Computed values

freestanding (101)-oriented tetragonal HfO$_2$ (P42/nmc) thin film with a thickness of 2 cation layers, top and bottom surfaces each with 4 H$_2$O added per 45 Å², Miller indices of the 3.6 × 3.6 × 5.2 Å cell by PBEsol on r2SCAN+rVV10 geometries (remark: not checked against measurements) -> polymorph energy of the bulk from which the slab was cut, measured from the monoclinic (P21/c) bulk 134.8 meV per cation